Calculations on one Hf atom on suspended single-layer 1H-WS₂ with one O substituting for S on the upper side (at the transition state for passing through) with r²SCAN+rVV10 yield a shortest Hf-W distance of 2.54 Å and an energy penalty for distorting the sheet of 8.58 eV.